Calculated properties

crystal  case  method  remark  result
Mg-substituted polar orthorhombic HfO$_2$ with Mg on 3.12% of cation sites and 1.56% of the O sites vacant to compensate it  (111) film, 0% biaxial strain, Hf$_{31}$MgO$_{63}$ SQS cell, single domain, axis 1 = long axis, axis 3 ∥ P (fluorite reference)  GGA-PBEsol  not checked against measurements  elastic constant C11 371 GPa; elastic constant C22 385 GPa; elastic constant C33 384 GPa; elastic constant C23 128 GPa; elastic constant C13 114 GPa; elastic constant C12 143 GPa
wurtzite GaN with Ca on 25% of the cation sites and Ge on 25% of the cation sites  stress-free, one quasi-random Ga24Ca12Ge12N48 cell, single domain  LDA  not checked against measurements  elastic constant C11 237 GPa; elastic constant C12 119 GPa; elastic constant C13 106 GPa; elastic constant C33 241 GPa; elastic constant C44 67 GPa
Ga-doped wurtzite Al$_{0.75}$Sc$_{0.25}$N with Ga on 25% of cation sites  zero stress, one Al$_{24}$Sc$_{12}$Ga$_{12}$N$_{48}$ special quasirandom structure (SQS), single-domain  LDA  not checked against measurements  elastic constant C11 318 GPa; elastic constant C12 151 GPa; elastic constant C13 132 GPa; elastic constant C33 252 GPa; elastic constant C44 93 GPa
wurtzite Al0.67Sc0.33N with Ca on 12.5% of the cation sites and compensating vacancies on 4.17% of the N sites  stress-free, one quasi-random Al26Sc16Ca6N46 cell, single domain  r2SCAN+rVV10  not checked against measurements; linear only in small strains  elastic constant C11 236 GPa; elastic constant C12 133 GPa; elastic constant C13 115 GPa; elastic constant C33 147 GPa; elastic constant C44 89 GPa
polar o-HfO$_2$ co-doped on the cation sublattice with Sc (6.25%) and W (3.12%)  fully relaxed, one Hf$_{29}$Sc$_2$WO$_{64}$ special quasirandom structure (SQS), single-domain, x_1 along the long axis and x_3 along P, with P referenced to fluorite  GGA-PBEsol  not checked against measurements  elastic constant C11 371 GPa; elastic constant C22 388 GPa; elastic constant C33 381 GPa; elastic constant C23 127 GPa; elastic constant C13 110 GPa; elastic constant C12 143 GPa
polar orthorhombic Hf$_{0.5}$Zr$_{0.5}$O$_2$ (space group 29) with a cation-site Ti fraction of 6.25%  (111) film, -2% biaxial strain, Hf$_{15}$Zr$_{15}$Ti$_2$O$_{64}$ SQS cell, single domain, axis 1 = long axis, axis 3 ∥ P (fluorite reference)  GGA-PBEsol  not checked against measurements  elastic constant C11 415 GPa; elastic constant C22 396 GPa; elastic constant C33 373 GPa; elastic constant C23 134 GPa; elastic constant C13 130 GPa; elastic constant C12 173 GPa
wz-AlN with La on 16.7% of all cation sites, added plane by plane to adjacent (0001) layers  fully relaxed Al$_{40}$La$_8$N$_{48}$ supercell, single-domain  r²SCAN  not checked against measurements  elastic constant C11 285 GPa; elastic constant C12 116 GPa; elastic constant C13 101 GPa; elastic constant C33 278 GPa; elastic constant C44 19 GPa
strontium- and germanium-codoped wurtzite AlN, with 12.5% and 12.5% of cation sites occupied, respectively  zero stress, one Al$_{36}$Sr$_6$Ge$_6$N$_{48}$ special quasirandom structure (SQS), single-domain  HSE  not checked against measurements  elastic constant C11 304 GPa; elastic constant C12 126 GPa; elastic constant C13 99 GPa; elastic constant C33 308 GPa; elastic constant C44 89 GPa
calcium- and silicon-codoped wurtzite AlN, with 8.33% and 8.33% of cation sites occupied, respectively  (0001) thin film under -2% biaxial strain, one quasirandom Al$_{40}$Ca$_4$Si$_4$N$_{48}$ supercell, monodomain state  r²SCAN  not checked against measurements  elastic constant C11 387 GPa; elastic constant C12 155 GPa; elastic constant C13 113 GPa; elastic constant C33 380 GPa; elastic constant C44 95 GPa
wurtzite ZnO with Mg on 33.3% of the cation sites  (0001) film at -3% biaxial strain, one quasi-random Zn32Mg16O48 cell, single domain  GGA-PBEsol  not checked against measurements  elastic constant C11 206 GPa; elastic constant C12 128 GPa; elastic constant C13 112 GPa; elastic constant C33 255 GPa; elastic constant C44 32 GPa
lithium- and aluminum-codoped wurtzite ZnO, with 16.7% and 16.7% of cation sites occupied, respectively  zero stress, one Zn$_{32}$Li$_8$Al$_8$O$_{48}$ special quasirandom structure (SQS), single-domain  r²SCAN  not checked against measurements  elastic constant C11 182 GPa; elastic constant C12 96 GPa; elastic constant C13 84 GPa; elastic constant C33 179 GPa; elastic constant C44 42 GPa
polar orthorhombic (Pca21) Hf0.5Zr0.5O2 with Y on 6.25% of the cation sites and compensating vacancies on 1.56% of the O sites  stress-free, one quasi-random Hf15Zr15Y2O63 cell, single domain, axis 1 the long one and 3 along the polarization as counted from fluorite  r²SCAN  not checked against measurements  elastic constant C11 354 GPa; elastic constant C22 384 GPa; elastic constant C33 383 GPa; elastic constant C23 127 GPa; elastic constant C13 108 GPa; elastic constant C12 140 GPa
wurtzite ZnO with Mg on 50% of the cation sites, with the dopants filling whole columns along c  stress-free, Zn24Mg24O48 cell, single domain  LDA  not checked against measurements  elastic constant C11 210 GPa; elastic constant C12 123 GPa; elastic constant C13 111 GPa; elastic constant C33 190 GPa; elastic constant C44 45 GPa
GaN in the wurtzite structure  (0001)-oriented film, ε = +3% (biaxial), monodomain  LDA  not checked against measurements  elastic constant C11 313 GPa; elastic constant C12 91 GPa; elastic constant C13 87 GPa; elastic constant C33 347 GPa; elastic constant C44 100 GPa
boron- and gadolinium-codoped wurtzite AlN, with 4.17% and 4.17% of cation sites occupied, respectively  zero stress, one Al$_{44}$B$_2$Gd$_2$N$_{48}$ special quasirandom structure (SQS), single-domain  HSE  not checked against measurements  elastic constant C11 380 GPa; elastic constant C12 140 GPa; elastic constant C13 116 GPa; elastic constant C33 365 GPa; elastic constant C44 113 GPa
lanthanum-doped wurtzite AlN (8.33% of cation sites) with dopants only in alternate basal planes  fully relaxed Al$_{44}$La$_4$N$_{48}$ supercell, single-domain  LDA  not checked against measurements  elastic constant C11 330 GPa; elastic constant C12 137 GPa; elastic constant C13 108 GPa; elastic constant C33 350 GPa; elastic constant C44 88 GPa
polar o-Hf$_{0.5}$Zr$_{0.5}$O$_2$ co-doped on the cation sublattice with Y (12.5%) and Nb (12.5%)  fully relaxed, one Hf$_{12}$Zr$_{12}$Y$_4$Nb$_4$O$_{64}$ special quasirandom structure (SQS), single-domain, x_1 along the long axis and x_3 along P, with P referenced to fluorite  HSE  not checked against measurements  elastic constant C11 274 GPa; elastic constant C22 374 GPa; elastic constant C33 371 GPa; elastic constant C23 116 GPa; elastic constant C13 71 GPa; elastic constant C12 98 GPa
polar orthorhombic (Pca21) ZrO2 with Sn on 6.25% of the cation sites and uncompensated vacancies on 3.12% of the O sites  stress-free, one quasi-random Zr30Sn2O62 cell, single domain, axis 1 the long one and 3 along the polarization as counted from fluorite  HSE  not checked against measurements  elastic constant C11 310 GPa; elastic constant C22 356 GPa; elastic constant C33 357 GPa; elastic constant C23 117 GPa; elastic constant C13 85 GPa; elastic constant C12 109 GPa
polar orthorhombic (Pca21) Hf0.5Zr0.5O2 with Ga on 12.5% of the cation sites and Nb on 12.5% of the cation sites  stress-free, one quasi-random Hf12Zr12Ga4Nb4O64 cell, single domain, axis 1 the long one and 3 along the polarization as counted from fluorite  r²SCAN  not checked against measurements; the polar phase is strongly distorted  elastic constant C11 171 GPa; elastic constant C22 340 GPa; elastic constant C33 341 GPa; elastic constant C23 111 GPa; elastic constant C13 30 GPa; elastic constant C12 75 GPa
Ca-substituted polar orthorhombic Hf$_{0.5}$Zr$_{0.5}$O$_2$ with Ca on 6.25% of cation sites and 3.12% of the O sites vacant to compensate it  (001) film, 0% biaxial strain, Hf$_{15}$Zr$_{15}$Ca$_2$O$_{62}$ SQS cell, single domain, axis 1 = long axis, axis 3 ∥ P (fluorite reference)  r²SCAN  not checked against measurements  elastic constant C11 342 GPa; elastic constant C22 370 GPa; elastic constant C33 376 GPa; elastic constant C23 126 GPa; elastic constant C13 109 GPa; elastic constant C12 137 GPa
polar orthorhombic (Pca21) HfO2  (011) film at +3% biaxial strain, single domain, axis 1 the long one and 3 along the polarization as counted from fluorite  GGA-PBEsol  not checked against measurements  elastic constant C11 185 GPa; elastic constant C22 345 GPa; elastic constant C33 346 GPa; elastic constant C23 99 GPa; elastic constant C13 35 GPa; elastic constant C12 67 GPa
Y-substituted polar orthorhombic Hf$_{0.5}$Zr$_{0.5}$O$_2$ with Y on 6.25% of cation sites and 1.56% of the O sites vacant to compensate it  (111) film, -2% biaxial strain, Hf$_{15}$Zr$_{15}$Y$_2$O$_{63}$ SQS cell, single domain, axis 1 = long axis, axis 3 ∥ P (fluorite reference)  GGA-PBEsol  not checked against measurements  elastic constant C11 397 GPa; elastic constant C22 386 GPa; elastic constant C33 377 GPa; elastic constant C23 137 GPa; elastic constant C13 140 GPa; elastic constant C12 174 GPa
polar orthorhombic Hf$_{0.25}$Zr$_{0.75}$O$_2$ (space group 29) with a cation-site Ce fraction of 3.12%  fully relaxed, one Zr$_{24}$Hf$_7$CeO$_{64}$ special quasirandom structure (SQS), single-domain, x_1 along the long axis and x_3 along P, with P referenced to fluorite  GGA-PBEsol  not checked against measurements  elastic constant C11 366 GPa; elastic constant C22 378 GPa; elastic constant C33 365 GPa; elastic constant C23 127 GPa; elastic constant C13 114 GPa; elastic constant C12 147 GPa
wurtzite GaN with Li on 8.33% of the cation sites and Hf on 16.7% of the cation sites  stress-free, one quasi-random Ga36Hf8Li4N48 cell, single domain  r²SCAN  not checked against measurements  elastic constant C11 284 GPa; elastic constant C12 122 GPa; elastic constant C13 102 GPa; elastic constant C33 258 GPa; elastic constant C44 78 GPa
Y-doped wurtzite Al$_{0.75}$Sc$_{0.25}$N with Y on 8.33% of cation sites  zero stress, one Al$_{32}$Sc$_{12}$Y$_4$N$_{48}$ special quasirandom structure (SQS), single-domain  HSE  not checked against measurements  elastic constant C11 296 GPa; elastic constant C12 147 GPa; elastic constant C13 128 GPa; elastic constant C33 221 GPa; elastic constant C44 98 GPa
wurtzite AlN:Hf with 12.5% cation-site substitution and 4.17% of cation sites vacant for charge compensation  zero stress, one Al$_{40}$Hf$_6$N$_{48}$ special quasirandom structure (SQS), single-domain  HSE  not checked against measurements  elastic constant C11 340 GPa; elastic constant C12 141 GPa; elastic constant C13 115 GPa; elastic constant C33 257 GPa; elastic constant C44 109 GPa
polar orthorhombic (Pca21) Hf0.5Zr0.5O2 with Sm on 6.25% of the cation sites and compensating vacancies on 1.56% of the O sites  stress-free, one quasi-random Hf15Zr15Sm2O63 cell, single domain, axis 1 the long one and 3 along the polarization as counted from fluorite  LDA  not checked against measurements  elastic constant C11 390 GPa; elastic constant C22 381 GPa; elastic constant C33 368 GPa; elastic constant C23 130 GPa; elastic constant C13 130 GPa; elastic constant C12 162 GPa
Sc-substituted polar orthorhombic Hf$_{0.5}$Zr$_{0.5}$O$_2$ with Sc on 12.5% of cation sites and 3.12% of the O sites vacant to compensate it  (111) film, -2% biaxial strain, Hf$_{14}$Zr$_{14}$Sc$_4$O$_{62}$ SQS cell, single domain, axis 1 = long axis, axis 3 ∥ P (fluorite reference)  GGA-PBEsol  not checked against measurements; the polar phase is strongly distorted  elastic constant C11 349 GPa; elastic constant C22 407 GPa; elastic constant C33 424 GPa; elastic constant C23 146 GPa; elastic constant C13 126 GPa; elastic constant C12 159 GPa
Er-substituted polar orthorhombic Hf$_{0.5}$Zr$_{0.5}$O$_2$ with Er on 6.25% of cation sites and 1.56% of the O sites vacant to compensate it  fully relaxed, one Hf$_{15}$Zr$_{15}$Er$_2$O$_{63}$ special quasirandom structure (SQS), single-domain, x_1 along the long axis and x_3 along P, with P referenced to fluorite  HSE  not checked against measurements  elastic constant C11 351 GPa; elastic constant C22 396 GPa; elastic constant C33 394 GPa; elastic constant C23 129 GPa; elastic constant C13 105 GPa; elastic constant C12 138 GPa
wurtzite GaN with Ge on 12.5% of the cation sites and compensating vacancies on 4.17% of the cation sites  stress-free, one quasi-random Ga40Ge6N48 cell, single domain  r²SCAN  not checked against measurements  elastic constant C11 335 GPa; elastic constant C12 120 GPa; elastic constant C13 86 GPa; elastic constant C33 367 GPa; elastic constant C44 92 GPa
In-doped wurtzite GaN with In on 8.33% of cation sites  zero stress, one Ga$_{44}$In$_4$N$_{48}$ special quasirandom structure (SQS), single-domain  r²SCAN  not checked against measurements  elastic constant C11 344 GPa; elastic constant C12 130 GPa; elastic constant C13 95 GPa; elastic constant C33 377 GPa; elastic constant C44 92 GPa
Ga-doped wurtzite Al$_{0.75}$Sc$_{0.25}$N with Ga on 8.33% of cation sites  (0001) thin film under 0% biaxial strain, one quasirandom Al$_{32}$Sc$_{12}$Ga$_4$N$_{48}$ supercell, monodomain state  LDA  not checked against measurements  elastic constant C11 324 GPa; elastic constant C12 154 GPa; elastic constant C13 135 GPa; elastic constant C33 239 GPa; elastic constant C44 99 GPa